Computed values

quartz (SiO2) (P3_221), vacancy–H defect pair (V(Si)–H(i)), charge -2, spin 1/2, about C1 symmetry, nucleus: O with 1 Si at 1.64 Å, with the most spin | HSE06 | Np↑ − Np↓ in the atom's PAW sphere: 0.720 electrons